When the reaction Ru(cymene)(tmm)* → Ru(cyclo[C(C(CH3)2)CHCHC(CH3)CHCH])(tmm)* + H* on Ru(0001) precovered with 7.5 O per nm² (1.59 nm² cell, cymene: p-cymene, tmm: trimethylenemethane) is calculated with harmonic transition-state theory on r2SCAN+rVV10//rev-vdW-DF2 (remark: the same calculation in rev-vdW-DF2 missed its lab check on clean surfaces' barriers; the barrier may be too high, as the path starts above the reactants' lowest state; may be too fast, as any rise to the separated fragments isn't counted), the log10(k_f/s⁻¹) at 200 °C is 1.7, the log10(k_f/s⁻¹) at 300 °C is 3.6 and the log10(k_f/s⁻¹) at 400 °C is 4.9.